First-principles data

According to r2SCAN+U, FeMnF₆ in P2₁/c has a mass per unit volume of 3.61 g/cc.
At the r²SCAN level, CaPdGa2 in Cmcm shows a shear modulus of elasticity of 29 GPa and an elastic modulus (E) of 77 GPa.
According to r²SCAN, Na2PtBr6 in P-31m has a formation energy of -0.91 eV per atom. When Na2PtBr6 (phase not stated) is measured, the formation enthalpy is -221.8 kcal/mol (298 K).
At the r2SCAN+U level, CoVO₇P in P2₁ shows an atomic volume of 12.7 Å³ per atom.